Bi2SeTe2, sheet by PET-OMat-S (machine-learned potential) -> lowest optical phonon at the zone centre (negative if imaginary) 35.91 cm⁻¹
rock-salt CdS (Fm-3m) by PET-MAD-S 1.6 (machine-learned potential) -> energy relative to the wurtzite structure 78.05 meV/atom